Simulation summary

With r²SCAN, we obtain for delafossite CuGaO2 (R-3m) an elongation of the equilibrium shape of 1.86, a flatness of the equilibrium shape of 1, a share of the equilibrium shape on its main form of face of 90 %, a mean surface energy of the equilibrium shape of 0.934 J/m², a formation energy of a 5 nm particle of -1.414 eV per atom and a sphericity of the equilibrium shape of 0.80.
Calculations on PbTi2O6 (Pbcn) with the study of doping limits (r²SCAN, against HSE06's band edges) yield a p-type doping limit above the valence-band top of 1.23 eV and a n-type doping limit below the conduction-band bottom of 0.61 eV.
With r²SCAN, against HSE06's band edges, we obtain for tin replacing scandium (Sn_Sc) in Sc₁₁Nb₃O₂₄ (P1, No. 1) a defect's donor level, below the conduction-band bottom of 0.88 eV and a defect's deepest level, from the nearer band edge of 0.88 eV.
With r²SCAN, we obtain for TaRh₂ (Pnma, No. 62) a density of 14.17 g/cm³, an energy above competing phases of 12 meV/atom, a cohesive energy of 6.87 eV/atom and a states at Fermi level of 0.43 per eV per atom.
Calculations on SrLaInO₄ (210) (Pnma, No. 62) with r²SCAN yield an ionization energy of 4.87 eV.
Calculations on SrMg3O4 (Pm-3m) with r²SCAN yield an energy of formation of -2.59 eV/atom.
With the study of adsorption in HSE06+D4 (starting from r²SCAN's structures), we obtain for CaY₂O₄ (001) (Pnma, No. 62) an adsorption energy of F by HSE06+D4 of 0.561 eV.
With r²SCAN+rVV10, for its lowest face, we obtain for IrCuAl₂ (Cmme, No. 67) a surface energy of 2.00 J/m² and a work function of 4.87 eV.
With r²SCAN, we obtain for Mo₂MnB₂ (P4/mbm, No. 127) a net moment of 0.00 μB/atom.
Calculations on HfPt₁₂Pb₃ (P4/mmm, No. 123) with r²SCAN yield a net moment of 0.00 μB/atom.
With r²SCAN, we obtain for Ti3ReRh2 (P-3m1) a shear modulus of 83 GPa and a Young's modulus of 221 GPa.
Calculations on the (10-1) surface of Y6GaTe3Se2 (C2/m) with r²SCAN+rVV10 yield a surface energy of 0.74 J/m2.
With r²SCAN+rVV10, we obtain for Ti₂S₃ (C2/m, No. 12) a shear modulus of 63 GPa and a Young's modulus of 154 GPa.
Calculations on β-MoSi₂ (0001) with r²SCAN yield a surface energy of 2.12 J/m2.
With r²SCAN, we obtain for a neutral zirconium vacancy (V_Zr) in ZrAu₂Cd (Fm-3m, No. 225) a change of the net moment by a vacancy of 0.00 μB.
With r²SCAN, we obtain for Pd₅Se₄ (10-1) (P2₁/c, No. 14) a work function of 5.26 eV.
With r²SCAN, we obtain for Hf₂MoSi₂ (P4/mbm, No. 127) an energy of formation of -0.81 eV/atom.
Calculations on K₄HfSe₄ (P4₂/nmc, No. 137) with r²SCAN+rVV10 yield a volume of 34.0 Å³/atom.
With r²SCAN+rVV10, we obtain for K₃AuSe₂ (R-3c, No. 167) a bulk modulus of 21 GPa.
With r²SCAN, we obtain for Ho₅Pt₂Te₂ (Cmce, No. 64) an energy of formation of -1.37 eV/atom.
With r²SCANh, we obtain for Y₁₂Bi₃SbO₂₈ (C2/m, No. 12) a calculated band gap with spin-orbit coupling of 3.09 eV, a density of 6.30 g/cm³ and an energy above competing phases of 8 meV/atom.
With r²SCAN, we obtain for the (130) surface of Ni5B3 (Cmcm) (no spin) a surface energy of 1.86 J/m2.
Calculations on the (100) surface of SrAlSiN3 (P21) with r²SCAN yield a semilocal electron affinity of -0.41 eV and a semilocal ionisation energy of 3.49 eV.
Calculations on the (01-15) surface of MgSnO3 (R3c) with r²SCAN (remark: may be polar) yield a surface energy of 1.93 J/m2.